Simulation summary

Calculations on monoclinic Pd2TeSeS2 (space group #4) (8 GPa) with LDA yield a N(E) within ~0.4 eV of EF of 0.549 states/eV per atom.

Calculations on trigonal Ge2VSbTe5 (space group #156) with rev-vdW-DF2 yield a calculated band-gap energy of 0.00 eV.

With GGA-PBE, we obtain for cubic PtMg (space group #221) a N(E) within ~0.2 eV of EF of 0.486 states/eV per atom and a mean Fermi velocity ⟨vF⟩ of 6.824 10⁵ m/s.

Calculations on a 2D form of chromium trichloride (under an in-plane biaxial strain of +3%) with GGA-PBEsol (remark: without LO-TO splitting) yield a highest optical phonon frequency at Γ of 365 cm^-1.